We ran PBEsol on HSE06 geometries on Pt incorporated on the Ga sublattice (Pt_Ga) in wurtzite gallium nitride in P6₃mc (charge +1, spin 1, about Cs symmetry, nucleus: Ga with 4 N at 1.93 to 1.96 Å, 3.18 Å from the atom with the most spin, mean of 2 alike) (remark: the ground state is unsure; the isotropic part lacks core polarization) and found that its isotropic hf interaction constant a of ⁶⁹Ga is 2.96 MHz and its ⁶⁹Ga anisotropic hyperfine parameter b (A∥ = a + 2b) is -1.49 MHz.
When a vacancy of Ga next to interstitial H in zinc-blende GaP in F-43m (charge -1, spin 1/2, about Cs symmetry, nucleus: Ga with 4 P at 2.35 to 2.38 Å, 2.35 Å from the atom with the most spin) is calculated with HSE06 hybrid DFT (remark: the isotropic part lacks core polarization), the isotropic hf interaction constant a of ⁶⁹Ga is -54.0 MHz and the ⁶⁹Ga anisotropic hyperfine parameter b (A∥ = a + 2b) is -1.46 MHz.
When a Si–vacancy defect pair (Si_As–V_As) in zinc-blende gallium arsenide in F-43m (charge +1, spin 1/2, about Cs symmetry, nucleus: Ga with 4 As at 2.45 to 2.48 Å, 4.03 Å from the atom with the most spin) is calculated with HSE06 hybrid DFT (remark: this charge is never the stable one; the isotropic part lacks core polarization), the isotropic hf interaction constant a of ⁶⁹Ga is 62.5 MHz and the ⁶⁹Ga anisotropic hyperfine parameter b (A∥ = a + 2b) is 4.36 MHz.
We ran r2SCAN on HSE06 geometries on a Li–H defect pair (Li_Ga–Hᵢ) in monoclinic gallium oxide (charge +1, spin 1, on the Ga site with 4 O at a mean 1.84 Å, about Cs symmetry, nucleus: Ga with 4 O at 1.82 to 1.89 Å, 1.89 Å from the atom with the most spin, mean of 2 alike) (remark: the isotropic part lacks core polarization; in a test radical the isotropic part was over 25% off the all-electron value) and found that its isotropic hf interaction constant a of ⁶⁹Ga is -39.1 MHz and its ⁶⁹Ga anisotropic hyperfine parameter b (A∥ = a + 2b) is 0.68 MHz.